LDA predicts that CsAlTe2 (space group I4/mcm) (remark: doubtful: it includes the strain energy of another functional's geometry) has a formation energy of -0.79 eV per atom.
vdW-DF-C09 gives TaMo<sub>3</sub>Se<sub>8</sub> (space group P-6m2) (remark: doubtful: it includes the strain energy of another functional's geometry) a formation energy of -0.69 eV per atom.
r2SCAN predicts that Mg<sub>2</sub>GeO<sub>4</sub> (space group Pbam) has a formation energy of -2.49 eV per atom.
HSE06 gives CaAl2Si2-type BaMg<sub>2</sub>As<sub>2</sub> a formation energy of -1.10 eV per atom.
r2SCAN predicts that TaMoS<sub>2</sub>Se<sub>2</sub> (space group P2/m) (remark: doubtful: it includes the strain energy of another functional's geometry) has a formation energy of -0.95 eV per atom.
PET-OMat-S (machine-learned potential) predicts that TiTa<sub>5</sub>Ge<sub>3</sub> (space group R3) has a formation energy of 0.04 eV per atom.
optB86b-vdW predicts that Mg<sub>6</sub>IrPd<sub>2</sub> (space group P-3m1) (remark: doubtful: it includes the strain energy of another functional's geometry) has a formation energy of -0.40 eV per atom.
HSE06 gives SrLa<sub>2</sub>Ag (space group P4mm) (remark: doubtful: it includes the strain energy of another functional's geometry) a formation energy of -0.08 eV per atom.
HSE06 gives Ba4SSe3 (space group Pmmm) a formation energy of -2.29 eV per atom.
PET-OMAD-S (machine-learned potential) predicts that Pd4AgSn (space group C2/m) has a formation energy of -0.32 eV per atom.
HSE06 gives CaGa<sub>4</sub> (space group I4/mmm) (remark: doubtful: it includes the strain energy of another functional's geometry) a formation energy of -0.38 eV per atom.
r2SCAN gives RhNi<sub>3</sub> (space group Pm-3m) (remark: doubtful: it includes the strain energy of another functional's geometry) a formation energy of 0.02 eV per atom.
HSE06 gives RbMgCrF<sub>6</sub> (space group P312) a formation energy of -3.28 eV per atom.
PBEsol predicts that Mg<sub>2</sub>Y<sub>6</sub>C (space group C2/m) has a formation energy of -0.15 eV per atom.
LDA predicts that MgY<sub>2</sub>S<sub>3</sub> (space group I4/mmm) (remark: doubtful: it includes the strain energy of another functional's geometry) has a formation energy of -1.99 eV per atom.
LDA predicts that Al<sub>3</sub>BP<sub>3</sub>As (space group Pmm2) (remark: doubtful: it includes the strain energy of another functional's geometry) has a formation energy of -0.33 eV per atom.